Calculated properties

We ran mBJ on Zn4S3Se in Pm (+1.5% uniaxial strain along [001], other dimensions held) and found that its hole conductivity effective mass (directional harmonic mean) is 0.592 m0.